crystal	system	theory	remark	indium-115 quadrupolar coupling C_Q [MHz]
amorphous In-Ga-O with In:Ga = 3:1	In atom (bonded to 6 O at 2.13 to 2.26 Å), defect-free, quenched sample 2	r2SCAN with semicore states	such values missed their lab check, which had only other elements; a learned potential made the glass	-188